First-principles data

compound	space group	system	functional	result
silicon carbide	P63mc, no. 186	recoil event initiated on the carbon sublattice, 4H stacking, 192-atom box at 0 K, single recoil event with 97.2 eV transferred to an atom bound to 4 silicon atoms on one of the crystallographically distinct sites, knock-on direction tilted about 3° from [0001] and 68° from aiming at a bonded neighbour, with the Si atom 3.1 Å ahead lying 0.2 Å off the recoil line	r2SCAN molecular dynamics	recoil atom kinetic energy after 2.28 fs 92.40 eV; recoil atom kinetic energy after 3.15 fs 89.46 eV; recoil atom kinetic energy after 4.93 fs 75.72 eV; recoil atom kinetic energy after 7.28 fs 7.41 eV; recoil atom kinetic energy after 10.55 fs 20.88 eV; recoil atom kinetic energy after 16.06 fs 17.08 eV
Sb2Te3	-	recoiling Te atom, tetradymite structure, bonded to 3 Sb, 140-atom cell at 0 K, at r2SCAN+rVV10's lattice, kicked about 3° off the line of one of its bonds, towards that neighbour, 3° from pointing at a bonded neighbour, 53° from the c axis, on a line that passes 0.2 Å from the Sb atom 3.0 Å ahead, one trajectory after a recoil of 35.7 eV	r2SCAN molecular dynamics	recoil atom kinetic energy after 7.45 fs 34.54 eV; recoil atom kinetic energy after 10.58 fs 32.54 eV; recoil atom kinetic energy after 15.55 fs 24.99 eV; recoil atom kinetic energy after 24.78 fs 3.72 eV; recoil atom kinetic energy after 34.33 fs 0.37 eV; recoil atom kinetic energy after 53.32 fs 0.56 eV
ordered In0.5Ga0.5As	-	recoil event initiated on the gallium sublattice, CuAu-ordered zinc-blende lattice, recoiling atom coordinated by 4 As, 144-atom supercell at 0 K, launched roughly 3° away from [001] (55° from the nearest bonded neighbour), 1.9 Å impact parameter on the As atom 4.6 Å ahead, one trajectory, recoil energy 14.3 eV	r2SCAN molecular dynamics	recoil atom kinetic energy after 652.35 fs 0.03 eV
AlSb	F-43m	recoiling Al atom, bonded to 4 Sb, 144-atom cell at 0 K, kicked about 3° off [110], 38° from pointing at a bonded neighbour, on a line that passes 0.2 Å from the Al atom 4.4 Å ahead, one trajectory after a recoil of 11.9 eV	r2SCAN molecular dynamics	recoil atom kinetic energy after 36.68 fs 6.57 eV; recoil atom kinetic energy after 54.65 fs 3.97 eV; recoil atom kinetic energy after 82.2 fs 3.01 eV; recoil atom kinetic energy after 123.82 fs 0.39 eV; recoil atom kinetic energy after 182.05 fs 0.19 eV; recoil atom kinetic energy after 269.7 fs 0.30 eV
indium phosphide	F-43m, no. 216	recoil event initiated on the phosphorus sublattice, primary knock-on atom with 4 bonds to In, initial kinetic energy 15.7 eV, directed along [-0.08 -1 -0.75], 33° from head-on with a bonded neighbor, aimed 0.7 Å wide of the P atom 4.1 Å ahead, one 144-atom simulation at 0 K	r2SCAN molecular dynamics	recoil atom kinetic energy after 3.42 fs 15.07 eV; recoil atom kinetic energy after 5.77 fs 13.83 eV; recoil atom kinetic energy after 8.23 fs 11.82 eV; recoil atom kinetic energy after 12.41 fs 8.27 eV; recoil atom kinetic energy after 17.25 fs 7.80 eV; recoil atom kinetic energy after 26.49 fs 8.65 eV
molybdenum disulfide	-	recoil event initiated on the molybdenum sublattice, 2H form, one trajectory with 42.8 eV transferred to an atom bound to 6 sulfur atoms, supercell of 150 atoms at 0 K on the r2SCAN+rVV10 lattice, initial momentum approx. 3° off [-1010] and 38° off the direction toward a bonded neighbour, its line passing 1.5 Å from the S site 1.9 Å further on	r2SCAN molecular dynamics	recoil atom kinetic energy after 765.1 fs 0.30 eV; recoil atom kinetic energy after 1147.15 fs 0.04 eV
hafnium oxide	-	recoil event initiated on the hafnium sublattice, baddeleyite-type P2_1/c (a < b < c, β = 99°), 7-fold coordinated by O, 192 atoms, T = 0 K, PKA direction [-1 0.71 -0.52], 22° from the direction toward a bonded neighbour, passing 0.8 Å from the O atom 4.9 Å ahead, one run at E_PKA = 32.6 eV	r2SCAN molecular dynamics	recoil atom kinetic energy after 92.64 fs 1.24 eV; recoil atom kinetic energy after 139.06 fs 0.26 eV; recoil atom kinetic energy after 205.8 fs 0.16 eV; recoil atom kinetic energy after 310.79 fs 1.01 eV; recoil atom kinetic energy after 464.54 fs 1.41 eV; recoil atom kinetic energy after 697.03 fs 0.02 eV